Calculated properties

## tetragonal Co₄ZnIn₃ in P4/mmm, #123
HISS results
lowest optical phonon at the zone centre (negative if imaginary): 86.39 cm⁻¹

## orthorhombic AuNi₄In in Cmmm, #65
DFT-PBEsol results
lowest optical phonon at the zone centre (negative if imaginary): 83.37 cm⁻¹

## Sc6MoO12 in R-3
PET-OMAD-S (machine-learned potential) results
lowest optical phonon at the zone centre (negative if imaginary): 122.7 cm⁻¹

## In3Al4AsSb6 in R3m
PET-OMAD-S (machine-learned potential) results
lowest optical phonon at the zone centre (negative if imaginary): 23.95 cm⁻¹

## tetragonal Li₂InICl₂ in I-42m, #121
PET-MAD-S 1.6 (machine-learned potential) results
lowest optical phonon at the zone centre (negative if imaginary): 16.58 cm⁻¹

## rhombohedral Si₃H₁₂AlN in R3m, #160
rVV10 results
lowest optical phonon at the zone centre (negative if imaginary): -114.6 cm⁻¹

## Rb2CuCl3 in I4/mmm
MACE-MPA-0 (machine-learned potential) results
lowest optical phonon at the zone centre (negative if imaginary): -85.91 cm⁻¹

## CsLi3Ta4S12 in Im-3
DFT-PBEsol results
lowest optical phonon at the zone centre (negative if imaginary): -152.3 cm⁻¹
onset of strong absorption (10 per μm): 0.235 eV
reflectance at 589 nm: 47.21 %
refractive index at 589 nm: 3.704
extinction coefficient at 589 nm: 2.437
refractive index at 193 nm: 2.083

## Ba2SrRuSe6 in I4/m
MACE-MPA-0 (machine-learned potential) results
lowest optical phonon at the zone centre (negative if imaginary): 25.02 cm⁻¹

## orthorhombic B₂NP in Pmn2₁, #31
DFT-PBEsol results
lowest optical phonon at the zone centre (negative if imaginary): 205.6 cm⁻¹

## monoclinic Ba₂Au₆AlTl₅ in Pm, #6
PET-MAD-S 1.6 (machine-learned potential) results
lowest optical phonon at the zone centre (negative if imaginary): 26.38 cm⁻¹

## monoclinic C₈H₇Cl₄N₂O₂ in P2₁/m, #11, at a pressure of 4.5 GPa
r2SCAN+D3(BJ) results
lowest optical phonon at the zone centre (negative if imaginary): 51.63 cm⁻¹

## MgSn2S2Se in I4mm
PET-OMAD-S (machine-learned potential) results
lowest optical phonon at the zone centre (negative if imaginary): -65.55 cm⁻¹

## cubic ZrFe₂Ge in Fm-3m, #225
DFT (LDA) results
lowest optical phonon at the zone centre (negative if imaginary): 213.6 cm⁻¹

## monoclinic MgV₂O₂F₈ in C2/m, #12
PET-OMAD-S+D3(BJ) (machine-learned potential) results
lowest optical phonon at the zone centre (negative if imaginary): 41.20 cm⁻¹

## triclinic C₁₂H₁₁Cl₃CoN₆ in P-1, #2, at a pressure of 0.5 GPa
rVV10 results
lowest optical phonon at the zone centre (negative if imaginary): 17.00 cm⁻¹

## Ta2Nb2CrN5 in P-6m2
PET-OMat-S (machine-learned potential) results
lowest optical phonon at the zone centre (negative if imaginary): 68.79 cm⁻¹

## monoclinic C₄Te₆ in P2₁/c, #14, at a pressure of 4 GPa
r2SCAN+D3(BJ) results
lowest optical phonon at the zone centre (negative if imaginary): 36.21 cm⁻¹

## orthorhombic FePtPd₃Ni₃ in Pmm2, #25
SevenNet-0 (machine-learned potential) results
lowest optical phonon at the zone centre (negative if imaginary): 72.75 cm⁻¹

## C30H10F6N2O4S2 in P21/c, at 4 GPa
MACE-MPA-0+D3(BJ) (machine-learned potential) results
lowest optical phonon at the zone centre (negative if imaginary): 42.27 cm⁻¹

## trigonal Co₆Pd₂SiGe₃ in P3m1, #156
PET-OMat-S (machine-learned potential) results
lowest optical phonon at the zone centre (negative if imaginary): 59.63 cm⁻¹

## orthorhombic TiNbAl₆ in Cmmm, #65
PET-OMAD-S (machine-learned potential) results
lowest optical phonon at the zone centre (negative if imaginary): 117.5 cm⁻¹

## orthorhombic Co₄Ni in Immm, #71
EAM (force field) results
lowest optical phonon at the zone centre (negative if imaginary): 114.0 cm⁻¹

## ZrNb3O6 in R-3
MACE-MPA-0 (machine-learned potential) results
lowest optical phonon at the zone centre (negative if imaginary): 92.57 cm⁻¹